DFT results

We ran r²SCAN on r²SCAN+rVV10 geometries on an O atom (in CO; bonded to C) of reacted Co(CO)3(NO) (split into C2CoNO3 (on Rh) and CO (on Rh)) on pristine Rh(111) (coverage 1.01 per nm²) (remark: other products may be lower) and found that its Q_Bader of O (ground state) is -1.08 e, its Bader charge on O in the core-hole state, including the charge of the hole is -0.72 e and its change in adsorbate Bader electron population from the ground state to the core-hole state (overestimates electron transfer) is 0.90.
We ran r2SCAN meta-GGA on Al on Zn's site next to a vacancy of Zn in wurtzite ZnO (P63mc) (charge -1) and found that its Bader charge on a single O atom at 3.3 Å from the defect centre is -1.43 e, its Bader charge on a single Zn atom at 3.5 Å from the defect centre is 1.27 e, its Bader charge on a single Zn atom at 3.6 Å from the defect centre is 1.28 e, its Bader charge on a single O atom at 3.6 Å from the defect centre is -1.24 e, its average net Bader charge of 3 zinc atoms at a distance of 4.2 Å from the defect centre is 1.27 e and its average net Bader charge of 2 zinc atoms at a distance of 4.3 Å from the defect centre is 1.27 e.
We ran r2SCAN meta-GGA on the vacancy-H pair (V_{Si}–Hᵢ) in α-quartz silicon(IV) oxide (charge -1) and found that its Bader charge on a single O atom at 1.3 Å from the defect centre is -1.54 e, its Bader charge on a single O atom at 1.4 Å from the defect centre is -1.53 e, its average net Bader charge of 2 oxygen atoms at a distance of 2.2 Å from the defect centre is -0.81 e, its Bader charge on a single Si atom at 2.7 Å from the defect centre is 3.22 e, its Bader charge on a single Si atom at 2.8 Å from the defect centre is 3.20 e and its Bader charge on a single Si atom at 3.0 Å from the defect centre is 3.21 e.
We ran r²SCAN on r²SCAN+rVV10 geometries on a surface O atom (bonded to 2 Hf, and to Hf of the adsorbate; accepting an H bond from O; 0.4 Å below the adsorbate-free surface's top heavy atom) beside the adsorbed product of the step N-H* + Hf(NMe2)4 → N-Hf(NMe2)3* + HNMe2 on monoclinic HfO₂(001) after amination, with bridge-bonded NH₂ at 3.8 nm⁻² and bridge-bonded OH at 3.8 nm⁻² (coverage 0.95 per nm²) (remark: the surface is metastable, as it has a lower form; the product may have lower forms) and found that its Q_Bader of O (ground state) is -1.31 e and its Bader charge on O in the core-hole state, including the charge of the hole is -0.80 e.
We ran r²SCAN on r²SCAN+rVV10 geometries on a surface O atom (bonded to Ga, and to Mo of the adsorbate; 0.3 Å above the adsorbate-free surface's top heavy atom) beside reacted MoO2Cl2 (split into ClMoO2 (on Ga and O) and Cl (on Zn)) on pristine am-InGaZnO₄ surface (coverage 0.86 per nm²) (remark: one small patch, and a learned potential made the glass; other products may be lower; less sure, as electrons probably drifted into a level that the hole pulls down) and found that its Bader charge on O in the core-hole state, including the charge of the hole is -0.65 e.
We ran r²SCAN on r²SCAN+rVV10 geometries on an O atom (in C5CrO5; bonded to C, and to Ru of the surface; one of 2 alike) of reacted Cr(CO)6 (split into C5CrO5 (on Ru) and CO (on Ru)) on Ru(0001) slab with an ordered (2×2) overlayer of O adatoms in threefold hcp positions (¼ monolayer) (coverage 0.99 per nm²) (remark: other products may be lower) and found that its Q_Bader of O (ground state) is -1.12 e, its Bader charge on O in the core-hole state, including the charge of the hole is -0.74 e and its change in adsorbate Bader electron population from the ground state to the core-hole state (overestimates electron transfer) is 0.86.
We ran r²SCAN on r²SCAN+rVV10 geometries on an O atom (in C5H13AlO; bonded to C and Al, and to Si of the surface) of reacted AlMe2(OiPr) (inserted into a surface Ge-Si bond) on Si₀.₅Ge₀.₅(100)-2×1 with 1 ML of H (one on every dimer atom) (coverage 0.82 per nm²) (remark: one random arrangement of the alloy; other products may be lower) and found that its Q_Bader of O (ground state) is -1.46 e, its Bader charge on O in the core-hole state, including the charge of the hole is -0.88 e and its change in adsorbate Bader electron population from the ground state to the core-hole state (overestimates electron transfer) is 0.22.
We ran r²SCAN on r²SCAN+rVV10 geometries on an O atom (in Cl2MoO2; bonded to Mo) of reacted MoO2Cl2 (inserted into a surface Si-Si bond) on silicon (100) surface (2×1) whose dimers each carry one hydrogen atom and one OH group, with all the groups on the same side of the row (coverage 0.85 per nm²) (remark: other products may be lower) and found that its Q_Bader of O (ground state) is -0.72 e.
We ran r2SCAN meta-GGA on the B-O pair (BAl–ON) in wurtzite aluminium nitride (P6₃mc) (charge -1, atom: O with 3 Al at 1.81 to 1.83 Å, part of the defect) and found that its QTAIM atomic charge of O in the ground state is -1.69 e.
When Pb on Al's site in α-Al2O3 (R-3c) (charge +1, atom: O with 3 Al at 1.84 to 2.00 Å and 1 Pb at 2.03 Å, 2.0 Å from the defect) is calculated with r2SCAN meta-GGA, the QTAIM atomic charge of O in the ground state is -1.45 e and the shift in the QTAIM atomic charge of O from its value in the defect-free crystal is 0.22 e.
We ran r2SCAN meta-GGA on N on O's site next to a vacancy of O in beta-Ga2O3 (C2/m) (charge +1, on the Ga site with 4 O at 1.84 to 1.87 Å, the O site with 4 Ga at 1.87 to 2.08 Å and the O site with 4 Ga at 1.87 to 2.08 Å) and found that its Bader charge on a single O atom at 4.4 Å from the defect centre is -1.30 e, its Bader charge on a single Ga atom at 4.7 Å from the defect centre is 1.83 e and its Bader charge on a single Ga atom at 4.9 Å from the defect centre is 1.90 e.
We ran r2SCAN meta-GGA on a Te-on-O substitution (TeO) in cubic diindium trioxide (charge 0, atom: O with 4 In at 2.10 to 2.57 Å and 1 Te at 2.68 Å, 2.7 Å from the defect) and found that its QTAIM atomic charge of O in the ground state is -1.28 e and its shift in the QTAIM atomic charge of O from its value in the defect-free crystal is 0.01 e.
When an O atom (bonded to C; one of 4 alike) of intact adsorbed Mo(CO)6 on 0.25 ML O(fcc)/Ir(111)-(2×2) (coverage 0.98 per nm²) is calculated with r²SCAN on r²SCAN+rVV10 geometries (remark: partly dissociated, with a bond stretched by over 18%; at best metastable, as a reacted form is lower; a bond of the surface opens), the Q_Bader of O (ground state) is -1.13 e, the Bader charge on O in the core-hole state, including the charge of the hole is -0.72 e, the change in adsorbate Bader electron population from the ground state to the core-hole state (overestimates electron transfer) is 0.80 and the range (max − min) of O 1s shifts over like atoms in the initial-state approximation is 0.39 eV.
We ran r2SCAN meta-GGA on an interstitial O atom (Oᵢ) in V (vanadium metal) (Im3̄m) (most stable site, O next to 6 V) (remark: run without spin, though r2SCAN would give the crystal moments) and found that its O Bader charge is -1.38 e and its V_Bader(O) is 8.3 Å3.
When the Al-H pair (Al_{Hf}–Hᵢ) in HfZrO₄ (hafnium zirconate) (Pc) (polar orthorhombic phase, Hf and Zr in alternate (001) planes, charge -2) is calculated with r2SCAN meta-GGA, the Bader charge on a single O atom at 3.4 Å from the defect centre is -1.40 e, the Bader charge on a single O atom at 3.6 Å from the defect centre is -1.34 e, the Bader charge on a single Hf atom at 3.7 Å from the defect centre is 2.61 e, the Bader charge on a single O atom at 3.8 Å from the defect centre is -1.32 e and the Bader charge on a single O atom at 4.9 Å from the defect centre is -1.30 e.
When an O atom (bonded to Mo) of intact adsorbed MoO2Cl2 on pristine Cu(111) (coverage 1.14 per nm²) is calculated with r²SCAN on r²SCAN+rVV10 geometries (remark: partly dissociated, with a bond stretched by over 18%; at best metastable, as a reacted form is lower), the Q_Bader of O (ground state) is -0.78 e, the Bader charge on O in the core-hole state, including the charge of the hole is -0.58 e and the change in adsorbate Bader electron population from the ground state to the core-hole state (overestimates electron transfer) is 0.92.